Simulation summary

* LiScF4 [I4_1/a], (101) facet, terminated by F over F, Li and F, from the bulk band edges: r2SCAN valence band maximum below the vacuum level 9.81 eV